Simulation summary

[r2SCAN+rVV10] Mg6Se5S(131) slab (space group C2/m): surface energy = 0.53 J/m²